C40 NbSi2 (P6222); rMS-RPBEl; near-Fermi-level density of states (DOS, window half-width ≈ 0.2 eV) 0.380 states/eV per atom
Ga3In2P4Sb (Imm2), on the lattice of Ga3In2As4Sb; optB88-vdW; near-Fermi-level density of states (DOS, window half-width ≈ 0.2 eV) 0.047 states/eV per atom
In3GaN2As2 (Cmm2); r2SCAN meta-GGA; near-Fermi-level density of states (DOS, window half-width ≈ 0.2 eV) 0.134 states/eV per atom; Hill shear modulus 38.13 GPa; polycrystalline Young's modulus (Hill) 100.3 GPa; polycrystalline Poisson's ratio ν (Hill average) 0.316; Vickers hardness (empirical model) 5.757 GPa; longitudinal sound velocity vl (polycrystalline) 4.799 km/s
Cu4CaP2 (R-3m); DFT (PBEsol); near-Fermi-level density of states (DOS, window half-width ≈ 0.2 eV) 0.214 states/eV per atom; Hill shear modulus 35.94 GPa; polycrystalline Young's modulus (Hill) 96.77 GPa; second-order elastic constant C11 204.1 GPa; second-order elastic constant C12 97.14 GPa; second-order elastic constant C13 54.63 GPa
ZnTi2Ge3 (Amm2), +2% (100) biaxial strain; r2SCAN+SOC; near-Fermi-level density of states (DOS, window half-width ≈ 0.2 eV) 0.472 states/eV per atom; E_strained − E_unstrained 7.441 meV/atom; mean in-plane stress σ∥ (positive = tensile) 3.642 GPa
AlAgSc2 (P4/mmm), fixed Sc2CuAl cell; r2SCAN meta-GGA; near-Fermi-level density of states (DOS, window half-width ≈ 0.2 eV) 0.569 states/eV per atom; average Fermi velocity 3.681 10⁵ m/s; ħω_p (directional average) 4.011 eV; ħω_p,ab 3.888 eV; Drude plasma frequency for light polarized along c 4.245 eV; direction-averaged resistivity scaling figure of merit (ρ0λ) 14.73 10⁻¹⁶ Ω m²
Sn2SiGe3 (P3m1); HSE06 hybrid DFT; near-Fermi-level density of states (DOS, window half-width ≈ 0.2 eV) 0.018 states/eV per atom; Hill shear modulus 42.84 GPa; polycrystalline Young's modulus (Hill) 104.6 GPa; second-order elastic constant C11 123.0 GPa; second-order elastic constant C12 33.69 GPa; second-order elastic constant C13 27.81 GPa
Cu3Ca2Si (R-3m); HSE06 hybrid DFT; near-Fermi-level density of states (DOS, window half-width ≈ 0.2 eV) 0.370 states/eV per atom
AlTaNb (Imma), fixed NbWAl cell; r2SCAN+SOC; near-Fermi-level density of states (DOS, window half-width ≈ 0.2 eV) 0.661 states/eV per atom
FeVNb (Imma), -1.2% (010) biaxial strain; r2SCAN meta-GGA; near-Fermi-level density of states (DOS, window half-width ≈ 0.2 eV) 1.060 states/eV per atom; E_strained − E_unstrained 5.106 meV/atom; mean in-plane stress σ∥ (positive = tensile) -5.151 GPa
SnPd2Cu (Fm-3m); HSE06 hybrid DFT; near-Fermi-level density of states (DOS, window half-width ≈ 0.2 eV) 0.301 states/eV per atom; average Fermi velocity 11.67 10⁵ m/s
Al2Ga2NSb3 (Cm); HSE06 hybrid DFT; near-Fermi-level density of states (DOS, window half-width ≈ 0.2 eV) 0.086 states/eV per atom
CdAuNi2 (P4/mmm); DFT (PBEsol); near-Fermi-level density of states (DOS, window half-width ≈ 0.2 eV) 0.982 states/eV per atom; average Fermi velocity 2.889 10⁵ m/s
Ba2AlSi (Amm2); vdW-DF2; near-Fermi-level density of states (DOS, window half-width ≈ 0.2 eV) 0.833 states/eV per atom; average Fermi velocity 2.063 10⁵ m/s
Al3Rh2Ti (P4/mmm), +0.75% (001) biaxial strain; AM05; near-Fermi-level density of states (DOS, window half-width ≈ 0.2 eV) 0.405 states/eV per atom; E_strained − E_unstrained 1.034 meV/atom; mean in-plane stress σ∥ (positive = tensile) 1.754 GPa
BiZnTi (I4/mmm), [110]–[001] shear strain: +5.4%; r2SCAN+SOC; near-Fermi-level density of states (DOS, window half-width ≈ 0.2 eV) 0.583 states/eV per atom; E_strained − E_unstrained 8.437 meV/atom; shearing stress 2.455 GPa
VHf3CN3 (Pmmm); DFT (PBEsol) (remark: doubtful); near-Fermi-level density of states (DOS, window half-width ≈ 0.2 eV) 0.400 states/eV per atom; largest local spin magnetic moment μ_spin 1.402 μB
PdRb2F5 (P4/mmm), -2.4% (100) biaxial strain; BLYP (remark: doubtful: the average over energy may be far from the value at the Fermi level itself, and can even change the other way); near-Fermi-level density of states (DOS, window half-width ≈ 0.2 eV) 0.075 states/eV per atom
PtPdTi6 (Pm-3), under biaxial strain of +2.25% in the (110) plane, other dimensions fixed; r2SCAN meta-GGA; near-Fermi-level density of states (DOS, window half-width ≈ 0.2 eV) 1.272 states/eV per atom; E_strained − E_unstrained 16.35 meV/atom; mean in-plane stress σ∥ (positive = tensile) 6.881 GPa
SnNi3 (I4/mmm); DFT-LDA; near-Fermi-level density of states (DOS, window half-width ≈ 0.2 eV) 0.632 states/eV per atom; average Fermi velocity 4.050 10⁵ m/s
SnSeTe (P-3m1), +1.5% (0001) biaxial strain; rVV10 (remark: doubtful); near-Fermi-level density of states (DOS, window half-width ≈ 0.2 eV) 0.688 states/eV per atom
hexagonal WC, +2.4% axial strain in the [0001] direction; DFT-LDA; near-Fermi-level density of states (DOS, window half-width ≈ 0.2 eV) 0.139 states/eV per atom; E_strained − E_unstrained 16.39 meV/atom; σ (uniaxial, tension positive) 21.25 GPa
Zr4CN3 (R-3m), +3% shear strain between [0001] and [1-100]; r2SCAN+SOC; near-Fermi-level density of states (DOS, window half-width ≈ 0.2 eV) 0.292 states/eV per atom
MnIrTe4 (P2/m); r2SCAN+SOC; near-Fermi-level density of states (DOS, window half-width ≈ 0.2 eV) 0.383 states/eV per atom; largest local spin magnetic moment μ_spin 3.629 μB; largest magnitude of the atomic orbital moment μL 0.034 μB